Calculated properties

amorphous In-Ga-Zn oxide (In:Ga:Zn = 1:3:6), Zn atom (with a share of the trapped electrons; neighbours O at 1.97, 2.06 and 2.17 Å; nearest metal Zn at 2.51 Å; 3.75 Å from the defect) at interstitial H (charge -1; as a hydroxyl; nearest metals Zn at 2.3 Å, Zn at 2.3 Å, Zn at 2.6 Å, Zn at 2.7 Å and In at 2.8 Å); LAK on r2SCAN geometries (remark: such values missed their lab check; a learned potential made the glass; metals trap two of the electrons, and in HSE06 such forms are almost never as stable as charge +1; the sign means little, as η is near 1); zinc-67 quadrupolar coupling C_Q: 27.2 MHz; asymmetry η_Q of the quadrupole coupling tensor: 0.93
amorphous InZnO_x (In/Zn = 1/5), Zn atom (neighbours O at 1.95, 1.96 and 2.04 Å; H at 1.68 Å; nearest metal Zn at 2.97 Å; 1.68 Å from the defect) at an O vacancy holding two H (charge +2; as one H on metal and a hydroxyl; the missing O was bonded to 2 In and 2 Zn; nearest metals Zn at 1.8 Å, In at 2.4 Å, In at 2.4 Å, Zn at 2.8 Å and Zn at 3.6 Å); LAK on r2SCAN geometries (remark: such values missed their lab check; a learned potential made the glass); zinc-67 quadrupolar coupling C_Q: 15.7 MHz; asymmetry η_Q of the quadrupole coupling tensor: 0.51
amorphous GaZnO_x (Ga/Zn = 1/1), Zn atom (bonded to 4 O; 3.83 Å from the defect) at an O vacancy (charge 0; the missing O was bonded to 2 Ga and 1 Zn; nearest metals Ga at 1.5 Å, Ga at 1.7 Å, Ga at 3.5 Å, Ga at 3.6 Å and Zn at 3.6 Å); DFT-r2SCAN (remark: such values missed their lab check; a learned potential made the glass; includes a lasting rearrangement of the glass); zinc-67 quadrupolar coupling C_Q: 18.5 MHz; asymmetry η_Q of the quadrupole coupling tensor: 0.58
amorphous In-Zn oxide (In:Zn = 1:2), Zn atom (bonded to 5 O; 2.45 Å from the defect) at interstitial H (charge -1; as a hydroxyl; nearest metals Zn at 2.4 Å, Zn at 2.5 Å, Zn at 2.5 Å, Zn at 2.5 Å and In at 3.1 Å); LAK on r2SCAN geometries (remark: such values missed their lab check; a learned potential made the glass; it may ionize in a larger cell; metals trap two of the electrons, and in HSE06 such forms are almost never as stable as charge +1; includes a lasting rearrangement of the glass); zinc-67 quadrupolar coupling C_Q: 17.9 MHz
amorphous In-Ga-Zn-O (In:Ga:Zn = 2:1:3), Zn atom (bonded to 4 O; 3.47 Å from the defect) at an O vacancy holding two H (charge 0; as two H on metals; the missing O was bonded to 3 In and 1 Zn; nearest metals In at 2.0 Å, Zn at 2.3 Å, In at 2.5 Å, In at 2.5 Å and Zn at 2.6 Å); HSE06 on r2SCAN geometries (remark: such values missed their lab check; a learned potential made the glass); zinc-67 quadrupolar coupling C_Q: 25.8 MHz
amorphous In-Ga-Zn-O (In:Ga:Zn = 1:1:2), Zn atom (neighbours O at 1.89, 1.95 and 1.95 Å; H at 1.61 Å; nearest metal In at 2.88 Å; 1.61 Å from the defect) at an O vacancy holding one H (charge -1; as H on metal; the missing O was bonded to 1 In, 1 Ga and 2 Zn; nearest metals In at 1.6 Å, Ga at 1.6 Å, Zn at 2.5 Å, Ga at 2.9 Å and Zn at 2.9 Å); LAK on r2SCAN geometries (remark: such values missed their lab check; a learned potential made the glass; metals trap two of the electrons, and in HSE06 such forms are almost never as stable as charge +1); zinc-67 quadrupolar coupling C_Q: 15.9 MHz; asymmetry η_Q of the quadrupole coupling tensor: 0.58
amorphous InZnO_x (In/Zn = 2/1), Zn atom (bonded to 4 O; 2.42 Å from the defect) at interstitial H (charge +1; as a hydroxyl; nearest metals Zn at 2.4 Å, In at 2.6 Å, Zn at 2.8 Å, In at 2.9 Å and In at 2.9 Å); HSE06 on r2SCAN geometries (remark: such values missed their lab check; a learned potential made the glass); zinc-67 quadrupolar coupling C_Q: 21.8 MHz
amorphous GaZnO_x (Ga/Zn = 1/2), Zn atom (bonded to 4 O; 2.80 Å from the defect) at interstitial H (charge -1; as a hydroxyl; nearest metals Ga at 2.4 Å, Ga at 2.5 Å, Zn at 2.8 Å, Ga at 2.8 Å and Zn at 3.3 Å); LAK on r2SCAN geometries (remark: such values missed their lab check; a learned potential made the glass; it may ionize in a larger cell; metals trap two of the electrons, and in HSE06 such forms are almost never as stable as charge +1; includes a lasting rearrangement of the glass); zinc-67 quadrupolar coupling C_Q: -22.4 MHz
amorphous InZnO_x (In/Zn = 1/3), Zn atom (bonded to 4 O and 1 H; to 4 O without the defect; 1.74 Å from the defect) at an O vacancy holding two H (charge +2; as one H on metal and a hydroxyl; the missing O was bonded to 3 In and 1 Zn; nearest metals Zn at 1.7 Å, In at 2.0 Å, In at 2.6 Å, In at 3.0 Å and In at 3.6 Å); DFT-r2SCAN (remark: such values missed their lab check; a learned potential made the glass); zinc-67 quadrupolar coupling C_Q: 20.9 MHz; asymmetry η_Q of the quadrupole coupling tensor: 0.47
amorphous In-Ga-Zn-O (In:Ga:Zn = 10:1:1), Zn atom (bonded to 4 O; 3.96 Å from the defect) at interstitial H (charge -1; as H on metal; nearest metals In at 1.8 Å, Zn at 2.2 Å, In at 2.8 Å, In at 3.2 Å and In at 3.2 Å); HSE06 on r2SCAN geometries (remark: such values missed their lab check; a learned potential made the glass; usually not the lowest form at this charge; includes a lasting rearrangement of the glass); zinc-67 quadrupolar coupling C_Q: 15.1 MHz
amorphous GaZnO_x (Ga/Zn = 1/5), Zn atom (bonded to 4 O; 3.22 Å from the defect) at an O vacancy (charge 0; the missing O was bonded to 1 Ga and 2 Zn; nearest metals Zn at 1.6 Å, Zn at 1.6 Å, Ga at 2.4 Å, Zn at 2.7 Å and Zn at 2.8 Å); HSE06 on r2SCAN geometries (remark: such values missed their lab check; a learned potential made the glass; the sign means little, as η is near 1); zinc-67 quadrupolar coupling C_Q: 8.9 MHz
amorphous In-Ga-Zn-O (In:Ga:Zn = 2:1:2), Zn atom (bonded to 4 O; 2.38 Å from the defect) at interstitial H (charge +1; as a hydroxyl; nearest metals Zn at 2.4 Å, In at 2.7 Å, In at 2.7 Å, In at 2.8 Å and Zn at 2.9 Å); DFT-r2SCAN (remark: such values missed their lab check; a learned potential made the glass); zinc-67 quadrupolar coupling C_Q: 24.7 MHz; asymmetry η_Q of the quadrupole coupling tensor: 0.32
amorphous In-Ga-Zn oxide (In:Ga:Zn = 1:3:2), Zn atom (bonded to 4 O at 1.91 to 2.17 Å), defect-free, quenched sample 8; LAK on r2SCAN geometries (remark: such values missed their lab check; a learned potential made the glass); zinc-67 quadrupolar coupling C_Q: -25.3 MHz
amorphous InZnO_x (In/Zn = 1/1), Zn atom (neighbours O at 1.97, 2.04 and 2.04 Å; H at 1.58 Å; nearest metal Zn at 2.76 Å; 1.58 Å from the defect) at an O vacancy holding one H (charge -1; as H on metal; the missing O was bonded to 1 In and 2 Zn; nearest metals Zn at 1.8 Å, In at 2.4 Å, Zn at 2.4 Å, In at 3.4 Å and Zn at 3.7 Å); DFT-r2SCAN (remark: such values missed their lab check; a learned potential made the glass; it may ionize in a larger cell; metals trap two of the electrons, and in HSE06 such forms are almost never as stable as charge +1); zinc-67 quadrupolar coupling C_Q: -23.7 MHz; asymmetry η_Q of the quadrupole coupling tensor: 0.06
InGaZnO₄ quenched into the amorphous state at 3 K ps⁻¹, Zn atom (bonded to 5 O; 3.58 Å from the defect) at an O vacancy holding one H (charge -1; as H on metal; the missing O was bonded to 2 In and 2 Zn; nearest metals In at 1.7 Å, Zn at 1.9 Å, In at 2.1 Å, Zn at 2.4 Å and Ga at 3.4 Å); DFT-r2SCAN (remark: such values missed their lab check; a learned potential made the glass; it may ionize in a larger cell; metals trap two of the electrons, and in HSE06 such forms are almost never as stable as charge +1); zinc-67 quadrupolar coupling C_Q: -16.2 MHz; asymmetry η_Q of the quadrupole coupling tensor: 0.71
amorphous In-Ga-Zn-O (In:Ga:Zn = 1:2:1), Zn atom (with a share of the trapped electrons; neighbours O at 1.97, 2.02 and 2.22 Å; nearest metal Ga at 2.44 Å; 2.02 Å from the defect) at an O vacancy with one H 2.4 Å away (charge -1; as H on metal; the missing O was bonded to 3 Ga; the metals nearest to the vacant site are Ga at 1.4 Å, Zn at 2.0 Å, Ga at 2.3 Å, Zn at 3.0 Å and Ga at 3.2 Å); DFT-r2SCAN (remark: such values missed their lab check; a learned potential made the glass; metals trap two of the electrons, and in HSE06 such forms are almost never as stable as charge +1; the sign means little, as η is near 1); zinc-67 quadrupolar coupling C_Q: -28.4 MHz; asymmetry η_Q of the quadrupole coupling tensor: 0.91
amorphous GaZnO_x (Ga/Zn = 2/1), Zn atom (bonded to 4 O and 1 H; to 4 O without the defect; 1.93 Å from the defect) at an O vacancy holding two H (charge 0; as two H on metals; the missing O was bonded to 2 Ga and 2 Zn; nearest metals Ga at 2.2 Å, Ga at 2.4 Å, Zn at 2.5 Å, Zn at 2.6 Å and Ga at 3.6 Å); LAK on r2SCAN geometries (remark: such values missed their lab check; a learned potential made the glass); zinc-67 quadrupolar coupling C_Q: -16.2 MHz
amorphous In-Ga-Zn-O (In:Ga:Zn = 2:3:1), Zn atom (bonded to 4 O; 2.28 Å from the defect) at interstitial H (charge -1; as a hydroxyl; nearest metals Zn at 2.3 Å, Zn at 2.4 Å, Ga at 2.5 Å, Ga at 2.6 Å and Zn at 2.7 Å); DFT-r2SCAN (remark: such values missed their lab check; a learned potential made the glass; metals trap two of the electrons, and in HSE06 such forms are almost never as stable as charge +1); zinc-67 quadrupolar coupling C_Q: -14.6 MHz; asymmetry η_Q of the quadrupole coupling tensor: 0.26
amorphous In-Ga-Zn-O (In:Ga:Zn = 5:1:6), Zn atom (bonded to 4 O; to 5 O without the defect; 2.70 Å from the defect) at an O vacancy (charge 0; the missing O was bonded to 1 In and 2 Zn; nearest metals In at 1.3 Å, Zn at 1.7 Å, Zn at 2.7 Å, Zn at 2.8 Å and Zn at 3.2 Å); DFT-r2SCAN (remark: such values missed their lab check; a learned potential made the glass; includes a lasting rearrangement of the glass; the sign means little, as η is near 1); zinc-67 quadrupolar coupling C_Q: -21.2 MHz; asymmetry η_Q of the quadrupole coupling tensor: 0.94
amorphous Ga-Zn oxide (Ga:Zn = 5:1), Zn atom (bonded to 4 O; 3.21 Å from the defect) at interstitial H (charge -1; as a hydroxyl; nearest metals Ga at 2.3 Å, Ga at 2.4 Å, Ga at 2.4 Å, Zn at 2.7 Å and Ga at 3.1 Å); LAK on r2SCAN geometries (remark: such values missed their lab check; a learned potential made the glass; metals trap two of the electrons; includes a lasting rearrangement of the glass); zinc-67 quadrupolar coupling C_Q: -20.6 MHz